Simulation summary

formula	space group	case	method	remark	result
RuCo2Ni	Cm	+1.5% shear strain between [100] and [010]	BLYP	-	density of states within about 0.2 eV of the Fermi energy 1.444 states/eV per atom; ⟨v_F⟩ 2.495 10⁵ m/s; DOS spin polarization near E_F -7.32 %; maximum spin magnetic moment on a single atom 1.276 Bohr magnetons
YC2	No. 15	-	PET-OMat-S (machine-learned potential)	-	Hill shear modulus 40.92 GPa; VRH Young's modulus 107.3 GPa; ν_H 0.311; v_L (polycrystal) 5.811 km/s; polycrystalline shear wave velocity 3.042 km/s; elastic Debye temperature θ_D 419.0 K
SrMnF6	No. 149	-	MACE-MPA-0 (machine-learned potential)	-	elastic stiffness coefficient c44 23.69 GPa; ν_H 0.343; v_L (polycrystal) 3.935 km/s; polycrystalline shear wave velocity 1.924 km/s; elastic Debye temperature θ_D 254.9 K
SnGe2SeTe2	No. 139	-	DFT (r2SCAN)	-	enthalpy of formation -0.12 eV atom⁻¹
Co5Pd2	No. 12	-	DFT (r2SCAN)	-	density of states within about 0.2 eV of the Fermi energy 0.739 states/eV per atom; DOS spin polarization near E_F -65.94 %; maximum spin magnetic moment on a single atom 1.995 Bohr magnetons
BaMg2P2O8	No. 147	-1% biaxial strain in the (0001) plane	DFT (PBEsol)	-	mean atomic volume 15.1 Å³ per atom
PbGe2SeTe2	No. 8	-	PET-OMat-S (machine-learned potential)	-	enthalpy of formation -0.24 eV atom⁻¹
Ba2InO4	I4/mmm	-	r2SCAN+D4	-	density of states within about 0.2 eV of the Fermi energy 0.996 states/eV per atom
BeHg2Se2Te	No. 156	-	MACE-MPA-0 (machine-learned potential)	-	Hill shear modulus 17.24 GPa; VRH Young's modulus 46.10 GPa; elastic stiffness coefficient c11 69.74 GPa; elastic stiffness coefficient c12 33.00 GPa; elastic stiffness coefficient c13 30.24 GPa; elastic stiffness coefficient c33 101.8 GPa
Ga2SnSi3O11	No. 1	-	rev-vdW-DF2	-	CBM effective mass 0.58 m₀
ZrAgAl	No. 189	-	PET-OMAD-S (machine-learned potential)	-	frequency of the lowest Γ-point optical mode (negative values denote imaginary frequencies) 101.3 1/cm
pyrochlore Y2Mo2O7	-	+1.6% uniaxial strain along [001], other dimensions held	DFT (r2SCAN)	-	mean NN distance 2.088 Å; shortest bond length from Y to its first coordination sphere 2.237 Å; distance from Y to its farthest first-shell neighbor 2.488 Å
CaSc2HfO6	No. 187	-	DFT (PBEsol)	-	mean atomic volume 13.1 Å³ per atom
Ge2Si3	No. 74	+2% biaxial strain in the (010) plane	DFT (PBEsol)	-	computed band gap 0.24 eV
MnFe14Si	No. 65	+1.5% uniaxial strain along [100]	DFT (r2SCAN)	-	computed band gap 0.00 eV
Ba2Mo2PO5	No. 123	-	DFT (PBEsol)	-	frequency of the lowest Γ-point optical mode (negative values denote imaginary frequencies) -43.59 1/cm
Hf2CrSi2	No. 12	-	SOGGA	-	density of states within about 0.2 eV of the Fermi energy 0.637 states/eV per atom; DOS spin polarization near E_F 17.05 %; maximum spin magnetic moment on a single atom 0.771 Bohr magnetons
Sr4Te3	No. 166	-2.4% uniaxial strain along [1-100]	hybrid DFT (HSE06)	-	computed band gap 0.00 eV
Au2ZnSiS2Te2	C2	-	DFT (PBEsol)	-	mean atomic volume 24.0 Å³ per atom
AgCu2Bi4	No. 166	-	PET-OMat-S (machine-learned potential)	without LO-TO splitting	highest-frequency Γ mode without LO–TO splitting 143 1/cm
AgIn2Cl7	No. 166	-	DFT (r2SCAN)	-	CBM effective mass 0.27 m₀
Ag2InGaS4	No. 121	-	hybrid DFT (HSE06)	-	photon energy at which the absorption coefficient reaches 10 μm⁻¹ 3.046 eV; reflectance at 589 nm 19.86 %; RI at 589 nm 2.593; 589 nm extinction coefficient 0.182; RI at 193 nm 2.395; 193 nm extinction coefficient 1.384
RbGaHf2O6	No. 123	-	DFT (PBEsol)	-	computed band gap 1.65 eV
Hf2GeSiO8	No. 82	+0.5% biaxial strain in the (001) plane	DFT (r2SCAN)	-	CBM effective mass 1.41 m₀
BaAuO2	Cmmm	-	DFT (r2SCAN)	-	density of states within about 0.2 eV of the Fermi energy 0.448 states/eV per atom; Hill shear modulus 26.77 GPa; VRH Young's modulus 72.75 GPa; ν_H 0.359; v_L (polycrystal) 3.768 km/s; polycrystalline shear wave velocity 1.768 km/s
RbCdCO3H	P-6m2	-	vdW-DF-cx	-	mean atomic volume 14.2 Å³ per atom
Hf5ZrZn2O2	No. 38	at 4 GPa	hybrid DFT (HSE06)	-	density of states within about 0.2 eV of the Fermi energy 0.385 states/eV per atom
TiMo5Ir2	No. 115	-	vdW-DF-C09	-	density of states within about 0.2 eV of the Fermi energy 1.025 states/eV per atom
Sr2RuMnO6	No. 124	-	CHGNet 0.3.0 (machine-learned potential)	-	ω_max(Γ) of the simulation cell 570.7 1/cm; ΔE vs. I4/m order 19.45 meV per atom
Ti2NiF9	No. 164	-	DFT (PBEsol)	doubtful	net magnetic moment μ 0.18 Bohr magnetons per atom
Hf3Se4Te2	No. 12	-	OFR2	doubtful: it includes the strain energy of another functional's geometry	enthalpy of formation -1.26 eV atom⁻¹
Fe3CoMnNi	No. 99	+1.6% biaxial strain in the (001) plane	DFT (PBEsol)	-	lattice parameter a 2.848 Å; cell parameter along the c axis 8.189 Å; mass density 8.500 g/cm3; mean NN distance 2.422 Å; shortest bond length from Mn to its first coordination sphere 2.405 Å; distance from Mn to its farthest first-shell neighbor 2.440 Å